According to HISS, Pd on Sn's site in rutile SnO2 in P42/mnm (net spin 0 μB at charge 0 and 1 μB at charge -1) (remark: such values missed their lab check) has a vertical optical transition energy for electron ionization at q = -1 of 2.11 eV and a vertical emission energy for recombination of a valence band hole with the defect in charge state -1 of 1.94 eV.
At the DD-PBE0 on HSE06 geometries level, a Bi-on-Hf substitution (Bi$_{\mathrm{Hf}}$) in zircon-type hafnium(IV) silicate (charge 0, spin 1/2, about D2d symmetry, nucleus: Hf with 8 O at 2.09 to 2.26 Å, 6.6 Å from the atom with the most spin, mean of 4 alike) (remark: the isotropic part lacks core polarization) shows an A$_{iso}$(¹⁷⁷Hf) of 3.39 MHz and a ¹⁷⁷Hf dipolar HFC A$_{dip}$ (A∥ = A$_{iso}$ + 2A_dip) of 0.32 MHz.
According to HSE06 on r2SCAN+rVV10 geometries, sphalerite-structure GaN:(Mg,W) with 25 at.% Mg and 8.33 at.% W relative to all cations (fully relaxed, single Ga$_{32}$Mg$_{12}$W$_4$N$_{48}$ SQS) (remark: not checked against measurements) has a ΔE$_v$ relative to wurtzite (anion alignment) of -0.42 eV and a conduction-band offset relative to the wurtzite phase, aligned at the anions of 0.20 eV.
According to HSE06 on r2SCAN geometries, an In atom (bonded to 5 O and 1 H; to 6 O without the defect; 2.37 Å from the defect) at an O vacancy with one H 2.5 Å away (charge -1; as H on metal; the missing O was bonded to 1 In and 3 Zn; the metals nearest to the vacant site are In at 1.6 Å, Zn at 1.8 Å, Zn at 1.8 Å, Zn at 2.1 Å and In at 3.4 Å) in amorphous In-Zn oxide (In:Zn = 1:2) (remark: such values missed their lab check, which had only other elements; a learned potential made the glass; it may ionize in a larger cell; metals trap two of the electrons, and in HSE06 such forms are almost never as stable as charge +1) has a QCC C_Q for In-115 of 296 MHz.
At the HSE06 ΔSCF on r2SCAN geometries level, a Na-on-Cd substitution neighboring H at an interstitial site (Na$_{\mathrm{Cd}}$–H$_{\mathrm{i}}$) in sphalerite-type cadmium(II) telluride (charge 0, atom: Cd with 4 Te at 2.79 to 2.91 Å and 1 Na at 3.28 Å, 3.3 Å from the defect) (remark: such values missed their lab check, which had only other elements) shows a binding-energy shift of the Cd 3d photoemission peak from its position in the defect-free material of 0.00 eV.
According to harmonic transition-state theory on optB88-vdW//rev-vdW-DF2, the reaction TiCpCl3* → Ti(cyclo[CCHCHCHCH])Cl3* + H* on Al-terminated γ-TiAl(110) precovered with 17.5 Al per nm² (cell cross-section 1.37 nm^2) (remark: the same calculation in rev-vdW-DF2 missed its lab check on clean surfaces' barriers; an adsorbed state may be short-lived; the barrier may be too low, as DFT didn't follow the whole path; the saddle is mainly another motion than the bond's breaking; may be too fast, as any rise to the separated fragments isn't counted) has a log₁₀ of the forward rate constant k$_f$ (s⁻¹) at 200 °C of 0.5, a log₁₀ of the forward rate constant k$_f$ (s⁻¹) at 300 °C of 2.6 and a log₁₀ of the forward rate constant k$_f$ (s⁻¹) at 400 °C of 4.0.
At the G0W0@ωB97X-D3(BJ)//ωB97X-D3(BJ) level, gaseous CuClBr (name: bromochlorocopper) (remark: not checked against measurements) shows an IE of occupied level 1, numbered from the top with degenerate levels merged of 10.8 eV, an IE of occupied level 2, numbered from the top with degenerate levels merged of 10.9 eV, an IE of occupied level 3, numbered from the top with degenerate levels merged of 11.1 eV, an IE of occupied level 4, numbered from the top with degenerate levels merged of 11.4 eV, an IE of occupied level 5, numbered from the top with degenerate levels merged of 11.8 eV and an IE of occupied level 6, numbered from the top with degenerate levels merged of 12.1 eV.
At the RPBE//r2SCAN+rVV10 level, the removal of one surface atom as SiI(g) on silicon (111) surface, initially bare with a (2×2) adatom and rest-atom structure, with 5.2 × 10¹⁴ I atoms/cm² adsorbed (1.53 nm^2 surface supercell) (remark: not checked against measurements; a rebuilt layer, which a real surface needn't reach; an upper bound) shows a lowest-energy removal cost among the sites examined, any ligands taken off the surface of 2.99 eV.
According to DD-PBE0 on HSE06 geometries, vanadium (V, which isn't a vacancy) on In's site in bixbyite In2O3 in Ia-3 (charge 0, spin 1, on the In site with 6 O at a mean 2.19 Å, about C2 symmetry, nucleus: In with 6 O at 2.13 to 2.24 Å, 3.82 Å from the atom with the most spin, mean of 2 alike) (remark: the isotropic part lacks core polarization) has an A$_{iso}$(¹¹⁵In) of 13.9 MHz and an anisotropic ¹¹⁵In hyperfine interaction constant b (A∥ = a + 2b) of 0.59 MHz.
At the r2SCAN meta-GGA level, polar o-HfO$_2$ with 12.5% of the cations replaced by La and 3.12% of the O sites left vacant as compensation (epitaxially strained to the (001) plane of the polar phase at -2% biaxial strain, in its own lowest-energy orientation, single Hf$_{28}$La$_4$O$_{62}$ SQS) (remark: not checked against measurements) shows a shortest pseudocubic lattice parameter of 5.005 Å, a middle pseudocubic lattice parameter of 5.184 Å and a pseudocubic long-axis length of 5.331 Å.
At the r2SCAN meta-GGA level, Tm-substituted Pbca HfO$_2$ (antipolar orthorhombic), Tm/(all cations) = 6.25%, compensating O vacancy site fraction = 1.56% (fully relaxed, single Hf$_{30}$Tm$_2$O$_{63}$ SQS) (remark: not checked against measurements) shows a shortest pseudocubic lattice parameter of 5.035 Å, a middle pseudocubic lattice parameter of 5.080 Å and a pseudocubic long-axis length of 5.242 Å.
At the r2SCAN+rVV10 level, the reaction O-GaMe2* + OH → O-GaMe(CH2)* + H2O (hydrogen abstraction by a radical; following O-H* + GaMe3 → O-GaMe2* + CH4; the grafted Ga is bonded to one O and one OH of the surface) on α-cristobalite SiO$_2$(101) surface with 4.9 single silanol groups/nm² (slab area 1.63 nm² per cell) (remark: no other adsorption site was searched) shows a ΔZPE_ads (pre-reaction state) of 0.09 eV.
At the HSE06 hybrid DFT level, H interstitial (H_i) near the interface, o-Hf$_{0.5}$Zr$_{0.5}$O$_2$(100) on a-Al$_2$O$_3$ (distance to interface 1 = 3.5 Å, in a-Al$_2$O$_3$, CN(O) = 1 at q = +1, CN(Al) = 2 at q = -1) (remark: one site in one model; a metastable level; this method missed its lab check; includes rebonding) shows an ε$_{vert}$(0 → -1) − E$_{VBM}$(orthorhombic Hf$_{0.5}$Zr$_{0.5}$O$_2$) of 5.22 eV, an E(q = -1, geometry of q = 0) − E(q = -1, relaxed geometry) of 2.72 eV, an ε$_{vert}$(-1 → 0) − E$_{VBM}$(orthorhombic Hf$_{0.5}$Zr$_{0.5}$O$_2$) of 0.52 eV, an E(q = 0, geometry of q = -1) − E(q = 0, relaxed geometry) of 1.98 eV and a ΔQ between the relaxed geometries of charge states 0 and -1 of 4.2 amu^½ Å.
According to HSE06 on r2SCAN geometries, an O atom (bonded to 3 In and 1 Ga; to 2 In and 1 Ga without the defect; 2.67 Å from the defect) at interstitial H (charge -1; as a hydroxyl; nearest metals Ga at 2.5 Å, In at 2.5 Å, In at 2.9 Å, In at 2.9 Å and Ga at 2.9 Å) in amorphous InGaO_x (In/Ga = 2/1) (remark: such values missed their lab check; a learned potential made the glass; metals trap two of the electrons, and in HSE06 such forms are almost never as stable as charge +1; includes a lasting rearrangement of the glass) has a C_Q (e²qQ/h) of ¹⁷O of -1.64 MHz.
According to harmonic transition-state theory on r2SCAN+rVV10//rev-vdW-DF2, the reaction Ni(iPr-amd)2* → Ni(CH3CH(CH2)NC(CH3)NCH(CH3)CH3)(iPr-amd)* + H* on Al/Ni-terminated NiAl(110) precovered with 8.5 H per nm² (1.64 nm² cell, iPr-amd: N,N'-diisopropylacetamidinate) (remark: the same calculation in rev-vdW-DF2 missed its lab check on clean surfaces' barriers; the barrier may be too low, as DFT didn't follow the whole path; any barrier to entering the layer is left out; may be too fast, as any rise to the separated fragments isn't counted) has a decadic logarithm of the reactive sticking coefficient at 300 °C in the absence of blocking by the layer of -4.3.
According to LAK with a full core hole on r2SCAN geometries, an O atom (neighbours Zn at 2.01 Å (which has 4 O), In at 2.10 Å (4 O), In at 2.23 Å (5 O), In at 2.28 Å (6 O)) in amorphous InGaZnO_x (In/Ga/Zn molar ratio 2/1/2) (defect-free quenched configuration #6, spectral broadening 1 eV, measured ZnO peak used as the energy calibration standard) (remark: such values missed their lab check; a learned potential made the glass) has an O K-edge onset energy (σ = 0.25 Mb) of 531.54 eV, a normalized first moment of the O K-edge XAS spectrum over 528–548 eV of 538.36 eV, an O K-edge XANES peak energy (peak 1 of 3) of 533.1 eV, an E$_{peak}$ (O K-edge XAS, 2nd of 3 peaks) of 538.8 eV and a photon energy at the 3rd of 3 O K-edge absorption maxima of 544.4 eV.
According to r2SCAN+rVV10, a gain peak (mostly the C-H stretch of CH3 bonded to N; the 2nd highest in wavenumber of 3 such) in the infrared difference spectrum (after less before, reacting groups only, field normal to the surface, 20 cm-1 line width) of the step SiMe3(NMe2) → SiMe3* + NMe2* on bare (100) facet of MgO (supercell cross-section 1.4 nm²) (remark: such values missed their lab check in r2SCAN+rVV10; the product may have lower forms) has a harmonic frequency ω of 2861 1/cm.
According to LC-ωPBE-D3(BJ)/SMD//B3LYP-D4, the cleavage of the Si–O bond by aqueous H$_2$PO$_4$⁻ in the Si(OSiH$_3$)$_2$(OH)-OH cluster model of SiO$_2$ (explicit solvation by 3 further H2O, 1 mol dm⁻³ etchant, associative mechanism as an alternative to the lowest route found) (remark: this method missed its lab check) has a largest free energy barrier at 25 °C measured from the reactants or any preceding minimum of 48.9 kJ mol⁻¹.
At the r2SCAN molecular dynamics level, the recoil ejection of HfF5 from the surface of a-HfO$_2$, initially bare, with O swapped for 2 F at 5.0 nm⁻² (whole HfF$_5$ group kicked away from the surface along its normal, ligands shared with neighbours included, 1 Hf-F and 4 F-Hf surface bonds, Hf 1.87 Å below the topmost atom, 1.19 nm² slab cell at 0 K, single trajectory, 13.05 eV recoil) (remark: a learned potential made the glass) shows a maximum displacement magnitude among slab atoms when the HfF$_5$ has just cleared the surface of 2.49 Å.
According to DD-PBE0 on HSE06 geometries, a Fe-on-Ge substitution (Fe$_{\mathrm{Ge}}$) in rutile germanium(IV) oxide in P4$_2$/mnm (charge 0, S = 1, approximately D2h symmetry) has an integrated spin density summed over all Fe sites of 1.93 electrons, an integrated spin density summed over all Ge sites of 0.00 electrons and an integrated spin density summed over all O sites of 0.07 electrons.
At the optB88-vdW//rev-vdW-DF2 level, the reaction Ni(tmeda)* → Ni* + tmeda* on Ni/Si-terminated NiSi(010) (axes b < a < c) (tmeda: tetramethylethylenediamine) (remark: the same calculation in rev-vdW-DF2 missed its lab check) shows a reaction barrier measured from the adsorbed reactant of 0.65 eV.
At the RPBE level, a N-on-Se substitution neighboring a N-on-Se substitution (N$_{\mathrm{Se}}$–N$_{\mathrm{Se}}$) in 2H-tungsten(IV) selenide in P6$_3$/mmc (2H polytype, at the measured lattice, charge 0, Cs symmetry, local vibrational mode: the 2nd highest of 8, shared by the defect's N and N) shows a harmonic frequency ω of 580 1/cm.
According to r2SCAN+rVV10, fluorinated anatase TiO$_2$(001) with 4.7 terminal F/nm², after 2:1 F-for-O substitution at 4.7 O/nm² (1.28 nm^2 surface supercell) (remark: a rebuilt layer, which a real surface needn't reach) has a mean Bader charge of added F bonded to 2 Ti of -0.72 e and an average F–Ti bond length of added F bonded to 2 Ti of 1.965 Å.
At the HSE06-D3(BJ) on r2SCAN+rVV10 geometries level, the AbC BcA stacking configuration of the parallel MgCl$_2$-on-ZrS$_2$ bilayer (stacking notation starts at the bottom, capitals mark anions, common in-plane lattice imposed on the layers) (remark: not checked against measurements; sensitive to the layer spacing, which this method didn't relax) shows a bilayer energy minus that of the AbC AbC stacking sequence of 11.34 meV per unit cell.